| compound | symmetry | case | functional | remark | result | lab value |
|---|---|---|---|---|---|---|
| Cu3Mo2O9 | P-1, #2 | (10-1)-oriented surface | DFT (r2SCAN) | - | surface formation energy 0.6 J/m^2 | - |
| Zr3N | R-3c, #167 | - | DFT (r2SCAN) | - | volume 18 Å³ per atom | - |
| MnPdO4 | Cmmm, #65 | - | r2SCAN+U | - | heat of formation -1.2 eV per atom | - |
| PdSe2I6 | P-1 | (001) surface | r2SCAN+rVV10 | - | ionisation energy 5.7 eV | - |
| half-Heusler ScPdBi | F-43m, #216 | - | the RPA on a second structure type (on r2SCAN's orbitals) | - | RPA relative energy of the PbFCl-type structure 125 meV per atom | - |
| Ta3Ge | I-4 | - | DFT (r2SCAN) | - | K0 211 GPa | - |
| B2 potassium bromide | - | - | hybrid DFT (HSE06) | - | calculated minimum direct band gap 5.49 eV | KBr (rock salt, Fm-3m): band gap 7.4 eV (mostly low-temperature values) |
| Sr5(BO3)3Br | C2221, #20 | - | DFT (r2SCAN) | - | net magnetic moment μ 0.0 μB per atom | - |
| potassium thiocyanate | Pbcm, #57 | - | hybrid DFT (HSE06) | - | calculated band-gap energy 5.2 eV | - |
| α-strontium cyanamide | - | - | r2SCAN+rVV10 | - | heat of formation -1.0 eV per atom | SrCN2 (phase not stated): formation enthalpy -0.786 eV/atom (298 K) |
| β-tellurium monoiodide | - | - | r2SCAN+rVV10 | - | net magnetic moment μ 0.0 μB per atom | - |
| SrCa2(PO4)2 | R-3m, #166 | - | hybrid DFT (HSE06) | - | calculated minimum direct band gap 7.45 eV | - |
| Ni3VTe4 | P-43m, #215 | - | DFT (r2SCAN) | - | heat of formation -0.3 eV per atom | - |
| CoAlGe | Pnma, #62 | - | DFT (r2SCAN) | the magnetic order is undecided | net magnetic moment μ 0.0 μB per atom | - |
| InV2O6 | C2/m | - | hybrid DFT (HSE06) | - | maximum atomic magnetic moment μ_max 0.72 μ_B; μ0M 0.00 T | - |
| rock-salt ZrC | Fm-3m | neutral C vacancy | r2SCAN with the RPA's correction | - | RPA-corrected E_f(VX) for the most electronegative element X 1.29 eV | - |
| SrCaAl4O8 | P21 | - | DFT (r2SCAN) | - | K0 86 GPa | - |
| Zr4Co2In4Ga | P2/m, #10 | - | DFT (r2SCAN) | - | heat of formation -0.4 eV per atom | - |
| Sr2HfRuO6 | I4/m, #87 | double counting: following, bands: pbesol, kelvin: 600 | PBEsol+DMFT at 600 K with no U on the anions, paramagnetic | - | paramagnetic DMFT band gap 0.0 eV; DMFT mass enhancement 1/Z 2.20; Sommerfeld parameter γ per f.u. in dynamical mean-field theory (DMFT) 39.8 mJ/(mol K²); largest long-time local moment (z component, paramagnetic DMFT) 1.08 μ_B; largest instantaneous local magnetic moment along one axis from DMFT 1.745 μ_B | - |
| CuMn2(PO4)2 | P21/c, #14 | - | r2SCAN+U | - | maximum atomic magnetic moment μ_max 4.16 μ_B; μ0M 0.00 T; energy change from FM to the most stable non-FM ordering -28 meV per magnetic atom | - |
| Sr2O(CN2) | Ibam | - | DFT (r2SCAN) | - | heat of formation -1.6 eV per atom | - |
| Mo3B2 | P4/mbm, #127 | j: 0.27, double counting: fixed, bands: r2scan, kelvin: 600 | r2SCAN+DMFT at 600 K with J = 0.27 eV and a fixed double counting | - | relative DMFT spectral weight of the magnetic ions at the poorer gap edge (taken as 0 for no gap or a gap set by a wide band) 0.00 % | - |
| Ag2ZnSiO4 | Pc, #7 | - | r2SCAN+rVV10 | - | shear modulus 18 GPa; Young's modulus 52 GPa | - |
| GaV3O8 | Cm | - | PBE0 | - | maximum atomic magnetic moment μ_max 0.70 μ_B; μ0M 0.00 T; energy change from FM to the most stable non-FM ordering -19 meV per magnetic atom | - |